r2SCAN+U predicts that the (11-1) surface of Ag2NiMnO4 in P2/m has a surface energy of 0.91 J/m2.

r2SCAN+rVV10 gives Ta3Ni7 in P-1 a volume of 12.3 Å³/atom.

r2SCAN+DMFT at 600 K with a fixed double counting, paramagnetic, with an assumed rate for phonons gives Hf2TaMn3 in P6_3/mmc (remark: with mostly assumed scattering) a resistivity at 600 K by DMFT of 89 μΩ cm.

r2SCAN predicts that Ga2Se5 in C2/c has a shear modulus of 10 GPa and a Young's modulus of 23 GPa.

r2SCAN gives KSr3Nb4O12 in Im-3m a bulk modulus of 185 GPa.

r2SCAN predicts that PtZnGe in F-43m has a volume of 17.3 Å³/atom.

r2SCAN gives BaNiAl4 in Cmcm a density of 4.18 g/cm³, an energy above competing phases of 179 meV/atom, a cohesive energy of 3.77 eV/atom and a states at Fermi level of 0.36 per eV per atom.

r2SCAN predicts that Sr2RhO4 (distrontium rhodate) in I4_1/acd has a shear modulus of 58 GPa and a Young's modulus of 153 GPa.

r2SCAN predicts that the (0 0 1) face of Sr2CoAl8 in P4/mmm (spin-paired calculation) has a surface energy of 0.19 J/m2.

r2SCAN gives La2Pt2O7 in Fd-3m a shear modulus of 78 GPa and a Young's modulus of 206 GPa.

r2SCAN gives Rh2InGe in P2_1/c a phonon-limited resistivity at 300 K along the best direction of 19.54 μΩ cm.

r2SCAN+rVV10 gives Ag2InBSe4 in I-4 (temperature: 600, phases: crystal) a volume of the crystal at 600 K, by ab initio dynamics of 23.35 Å³ per atom.

r2SCAN+U gives natisite-type lithium vanadyl silicate a shear modulus of 68 GPa and a Young's modulus of 169 GPa.

r2SCAN with independent particles and HSE06's gap, where absorption reaches 1 per μm predicts that tetragonal yttrium digermanate has a photon energy at which absorption reaches 1 per μm of 5.87 eV.

r2SCAN+rVV10 gives the (5 1 -2) face of RbBi4Se7 in C2/m an ionization energy of 5.01 eV.

HSE06 predicts that Zn2Si3O8 in P4_332 has a computed least direct gap of 6.21 eV.

HSE06 predicts that Y6C2O2N in C2/m has a computed band gap of 0.00 eV.

HSE06 gives K2CuAs in Cmcm a computed band gap of 1.88 eV.

r2SCAN+rVV10 predicts that Bi2MgSnO6 in R3 has a formation energy of -1.86 eV/atom.

r2SCAN+rVV10 gives the (2 0 -1) face of WCl4 (tungsten(IV) chloride) in C2/m a surface energy of 0.14 J/m2.

r2SCAN gives V3GaC2 in P6_3/mmc a formation energy of -0.60 eV/atom.

Boltzmann equation in r2SCAN gives BeCdGe2As4 in I-4 a ratio of the best direction's lattice thermal conductivity to the worst's at 300 K by the Boltzmann equation in r2SCAN of 1.25, a lattice thermal conductivity in its worst direction at 300 K by the Boltzmann equation in r2SCAN of 12.10 W/(m K), a mean width of the phonons, as a share of their frequency, in r2SCAN at 300 K of 0.6 % and a mean lattice thermal conductivity at 300 K by the Boltzmann equation in r2SCAN of 14.16 W/(m K).

AMSET without the carriers' screening of phonons (r2SCAN's bands fitted to HSE06's, with spin-orbit coupling) gives ZnAlPSe in Pca2_1 (temperature: 900, bands: hse06, carriers: holes, doping: 19) a mobility of holes at 900 K by AMSET of 8 cm²/(V s), a mobility of holes at 900 K by AMSET along the second-best axis of 8 cm²/(V s), a share of polar phonons in the pure crystal's scattering of holes at 900 K of 94 %, a rate at which polar phonons scatter holes in the pure crystal at 900 K of 201.1 per ps, a mobility with 10¹⁹ holes per cm³ at 900 K by AMSET of 7 cm²/(V s) and a conductivity with 10¹⁹ holes per cm³ at 900 K by AMSET of 11 S/cm.

r2SCAN gives M'-type gadolinium orthotantalate a formation energy of -3.51 eV/atom.